{"formula": "Pb2ZrTiO6", "sg": "Pmm2", "xc": "PBEsol", "remark": "doubtful: it includes the strain energy of another functional's geometry", "heat of formation [eV/atom]": -2.43}
{"formula": "monoclinic PtTa2P3F3", "sg": "Cm", "xc": "r²SCAN", "remark": "doubtful: it includes the strain energy of another functional's geometry", "heat of formation [eV/atom]": -1.33}
{"formula": "tetragonal ordered In0.5Ga0.5P", "sg": "P-4m2", "xc": "PET-MAD-S 1.6 (machine-learned potential)", "heat of formation [eV/atom]": -0.42}
{"formula": "triclinic In2GaAlP2As2", "sg": "P1", "xc": "PBE", "heat of formation [eV/atom]": -0.32}
{"formula": "cubic CuRh2P2I2", "sg": "F-43m", "xc": "r²SCAN", "remark": "doubtful: it includes the strain energy of another functional's geometry", "heat of formation [eV/atom]": -0.22}
{"formula": "rhombohedral CuBiS2", "sg": "R3m", "xc": "LDA", "heat of formation [eV/atom]": -0.18, "experimental value": "CuBiS2 (Pnma): formation enthalpy -138.2 kJ/mol, or -0.3581 eV/atom (298 K, EMF)"}
{"formula": "HgZn2STe2", "sg": "P3m1", "xc": "PBE", "heat of formation [eV/atom]": -0.36}
{"formula": "wurtzite SiC", "case": "initialized in the wurtzite phase", "xc": "r²SCAN", "remark": "doubtful: it includes the strain energy of another functional's geometry", "heat of formation [eV/atom]": -0.35, "experimental value": "SiC (3C, F-43m): formation enthalpy -62.7 kJ/mol (298 K)"}
{"formula": "cubic ordered AlSb0.75P0.25", "sg": "P-43m", "xc": "PBEsol", "heat of formation [eV/atom]": -0.19}
{"formula": "monoclinic SnZnTe2", "sg": "Cm", "xc": "optB86b-vdW", "remark": "doubtful: it includes the strain energy of another functional's geometry", "heat of formation [eV/atom]": -0.24}
{"formula": "tetragonal SrAl2PbO6", "sg": "P4/mmm", "xc": "rSCAN", "remark": "doubtful: it includes the strain energy of another functional's geometry", "heat of formation [eV/atom]": -2.51}
{"formula": "tetragonal ordered Sc0.75In0.25N", "sg": "P4/mmm", "xc": "PBE", "heat of formation [eV/atom]": -1.31}
{"formula": "V2In3MnO9", "sg": "Ama2", "xc": "PBE+U", "heat of formation [eV/atom]": -2.15}
{"formula": "Sn2C3", "sg": "R3m", "xc": "SCAN", "remark": "doubtful: it includes the strain energy of another functional's geometry", "heat of formation [eV/atom]": 1.28}
{"formula": "rhombohedral YAlO3", "sg": "R3m", "xc": "r²SCAN", "remark": "doubtful: it includes the strain energy of another functional's geometry", "heat of formation [eV/atom]": -2.89, "experimental value": "YAlO3 (perovskite, Pnma): formation enthalpy -1813.4 kJ/mol (298 K)"}
{"formula": "SrCaSn2O6", "sg": "P4/mmm", "xc": "TPSS", "remark": "doubtful: it includes the strain energy of another functional's geometry", "heat of formation [eV/atom]": -2.27}
{"formula": "CoAgSi2", "sg": "Pmn21", "xc": "PBEsol", "heat of formation [eV/atom]": -0.06}
{"formula": "RuZrTiN3", "sg": "P3m1", "xc": "SevenNet-0 (machine-learned potential)", "heat of formation [eV/atom]": -0.90}
{"formula": "monoclinic ordered Hf0.5Ti0.5I4", "sg": "P2", "xc": "PBE", "remark": "doubtful: it includes the strain energy of another functional's geometry", "heat of formation [eV/atom]": -1.03}
{"formula": "monoclinic ordered Sc0.875Al0.125N", "sg": "C2/m", "xc": "PBEsol", "remark": "doubtful: it includes the strain energy of another functional's geometry", "heat of formation [eV/atom]": -2.24}
{"formula": "Sr2GaTaO6", "sg": "I4/m", "xc": "PBEsol", "heat of formation [eV/atom]": -2.89}
{"formula": "SnSiS2F2", "sg": "Pmn21", "xc": "PET-MAD-S 1.6 (machine-learned potential)", "remark": "doubtful: it includes the strain energy of another functional's geometry", "heat of formation [eV/atom]": -1.52}
{"formula": "Cu2CoMnO4", "sg": "I-4m2", "xc": "PW91", "heat of formation [eV/atom]": -0.86}
{"formula": "orthorhombic SrCrSbO4", "sg": "Pnma", "xc": "PBE+U", "heat of formation [eV/atom]": -2.26}
{"formula": "TiSi2C3", "sg": "P3m1", "xc": "r²SCAN", "heat of formation [eV/atom]": -0.27}
{"formula": "rutile WO2", "sg": "P42/mnm", "xc": "PBE", "remark": "doubtful", "heat of formation [eV/atom]": -1.86, "experimental value": "WO2 (P21/c): formation enthalpy -580 kJ/mol (298 K)"}
{"formula": "CuCo", "sg": "P3m1", "xc": "r²SCAN", "remark": "doubtful: it includes the strain energy of another functional's geometry", "heat of formation [eV/atom]": 0.06}
{"formula": "Sr2RuNbO6", "sg": "P4/mbm", "xc": "PBE", "remark": "doubtful: it includes the strain energy of another functional's geometry", "heat of formation [eV/atom]": -2.39}
{"formula": "orthorhombic RbKAl2F8", "sg": "Cmmm", "xc": "PBEsol", "heat of formation [eV/atom]": -3.34}
{"formula": "MgCdHgSe3", "sg": "P3m1", "xc": "LDA", "heat of formation [eV/atom]": -0.63}
{"formula": "cubic K2ZnZrO4", "sg": "F-43m", "xc": "PBE", "heat of formation [eV/atom]": -2.00}
{"formula": "orthorhombic PtAgCuIn", "sg": "Pmmm", "xc": "PBE", "heat of formation [eV/atom]": -0.15}